{"compound": "HfSn4Se10", "space_group": "No. 164", "method": "EV93", "calculated E_gap [eV]": 0.86}
{"compound": "ordered Ta1.5Nb0.5WPt", "space_group": "No. 25", "method": "HSE12s", "calculated E_gap [eV]": 0.00}
{"compound": "ScNiGa", "space_group": "No. 189", "method": "SCAN", "calculated E_gap [eV]": 0.00}
{"compound": "Ba3NiO4", "space_group": "No. 167", "system": "(0001)-plane biaxial strain: +1%, cell clamped out of plane", "method": "DFT (PBEsol)", "net spin moment [Bohr magnetons per atom]": 0.25}
{"compound": "Zr3NO", "space_group": "R-3", "method": "SevenNet-0 (machine-learned potential)", "mean atomic volume [Å3/atom]": 14.6}
{"compound": "Au4CoSn2S7", "space_group": "No. 5", "method": "r2SCAN meta-GGA", "remark": "not the ground state", "effective mass of electrons [m_e]": 1.78}
{"compound": "Mn4Pt2CuAg", "space_group": "No. 21", "method": "r2SCAN meta-GGA", "density of electronic states g(E) within roughly 0.2 eV on either side of the Fermi level [states/eV per atom]": 0.378, "largest atomic spin magnetic moment [μ_B]": 4.116}
{"compound": "AlN", "space_group": "F-43m", "system": "+4.5% shear strain between [110] and [001]", "method": "MEAM (force field)", "elastic strain energy [meV atom⁻¹]": 6.453, "shear stress σs [GPa]": 4.427}
{"compound": "CrCo3", "space_group": "No. 139", "system": "(001)-plane biaxial strain: +1%, cell clamped out of plane", "method": "PBEsol+DMFT", "calculated E_gap [eV]": 0.00}
{"compound": "RuSi", "space_group": "No. 194", "method": "TM", "mean atomic volume [Å3/atom]": 14.0}
{"compound": "VSn3S7Te", "space_group": "No. 156", "method": "DFT-LDA", "net spin moment [Bohr magnetons per atom]": 0.09}
{"compound": "C14H22Cl2Cu2N4O2", "space_group": "No. 2", "method": "TASK", "calculated direct band gap [eV]": 0.925}
{"compound": "Ti2MoGe6", "space_group": "No. 21", "system": "+1% (001) biaxial strain", "method": "HSE06 hybrid DFT", "calculated E_gap [eV]": 0.00}
{"compound": "BaCaCuZn4Ge3", "space_group": "P-4m2", "system": "-3% biaxial strain in the (001) plane", "method": "DFT (PBEsol)", "mean atomic volume [Å3/atom]": 18.6}
{"compound": "ordered GaSc0.5Al1.5N2P", "space_group": "No. 8", "method": "HSE06 hybrid DFT", "enthalpy of formation [eV per atom]": -0.77}
{"compound": "MnPtCo3Ni3", "space_group": "No. 38", "system": "+1.5% (010) biaxial strain", "method": "BEEF-vdW", "net spin moment [Bohr magnetons per atom]": 1.31}
{"compound": "HfW4Se5Te5", "space_group": "No. 156", "method": "rev-vdW-DF2", "enthalpy of formation [eV per atom]": -0.20}
{"compound": "Rh3IrAl4", "space_group": "P4/mmm", "system": "at 2.5 GPa", "method": "r2SCAN meta-GGA", "density of electronic states g(E) within roughly 0.2 eV on either side of the Fermi level [states/eV per atom]": 0.257}
{"compound": "Ti5MoFe6", "space_group": "Immm", "method": "DFT (PBEsol)", "cell length a [Å]": 4.133, "length of lattice vector b [Å]": 5.839, "c-axis length [Å]": 12.39, "mass density [g cm⁻³]": 7.446, "mean nearest-neighbour distance [Å]": 2.525, "minimum first-shell distance around Fe [Å]": 2.523}
{"compound": "MgPd3Cu2", "space_group": "P-3m1", "method": "DFT-LDA", "mean atomic volume [Å3/atom]": 13.2}
{"compound": "Nb2TaVGe2", "space_group": "No. 71", "method": "r2SCAN meta-GGA", "density of electronic states g(E) within roughly 0.2 eV on either side of the Fermi level [states/eV per atom]": 0.570}
{"compound": "ordered SnS0.75Se0.25", "space_group": "No. 38", "method": "r²SCAN+rVV10", "mean atomic volume [Å3/atom]": 24.6}
{"compound": "Ti2Co3Ni2Al3", "space_group": "No. 99", "method": "PBEsol+SOC", "net spin moment [Bohr magnetons per atom]": 0.14}
{"compound": "Sr4ZnCdGe4O2S12", "space_group": "P-4", "method": "MACE-MPA-0 (machine-learned potential)", "C44 [GPa]": 16.48, "VRH Poisson's ratio": 0.285, "longitudinal acoustic velocity (polycrystalline average) [km/s]": 4.366, "polycrystalline shear wave velocity [km/s]": 2.392, "ΘD (elastic) [K]": 273.6}
{"compound": "AgBiTe2", "space_group": "No. 122", "method": "SCAN", "mh* (harmonic average over directions) [m_e]": 0.665}
{"compound": "SbS2", "space_group": "No. 12", "system": "initial symmetry C2/m", "method": "PET-OMAD-S (machine-learned potential)", "remark": "doubtful: it includes the strain energy of another functional's geometry", "enthalpy of formation [eV per atom]": -0.24}
{"compound": "Ca2PdIrIn", "space_group": "Pmmn", "system": "Pmmn order with 100% unlike pairs", "method": "PET-OMat-S (machine-learned potential)", "configurational energy relative to the ordered Pmmn structure containing 0% unlike pairs [meV atom⁻¹]": 14.72}
{"compound": "Zr3PtNiCuAl3", "space_group": "No. 174", "method": "DFT (PBEsol)", "remark": "without LO-TO splitting", "highest optical phonon frequency at Γ [cm-1]": 347}
{"compound": "COS", "space_group": "No. 160", "system": "+2% (10-10) biaxial strain", "method": "TASK", "remark": "doubtful", "effective mass of electrons [m_e]": 3.57}
{"compound": "Ni2AuAgSb4", "space_group": "No. 10", "method": "PET-OMat-S (machine-learned potential)", "arithmetic mean of the Voigt and Reuss shear moduli [GPa]": 28.81, "isotropic Young's modulus in the Voigt–Reuss–Hill (VRH) scheme [GPa]": 77.92, "VRH Poisson's ratio": 0.352, "longitudinal acoustic velocity (polycrystalline average) [km/s]": 3.741, "polycrystalline shear wave velocity [km/s]": 1.787, "ΘD (elastic) [K]": 217.2}
{"compound": "FeSbO4", "space_group": "I41md", "system": "no spin", "method": "r2SCAN meta-GGA", "remark": "doubtful", "energy relative to the ferromagnetically initialized state [meV per Fe atom]": 665.6}
{"compound": "Nb2Co3Zn2", "space_group": "R-3m", "system": "no spin", "method": "r²SCAN-L", "mean atomic volume [Å3/atom]": 14.0}